PBE+D3(BJ) run on NbMoSe3Te (space group P3m1) finished: volume per atom = 21.3 Å3/atom
PBEsol run on TaNbCN (space group P-6m2), (0001) biaxial strain, ε = -2% finished: out-of-plane strain normal to (0001) = 0.680 %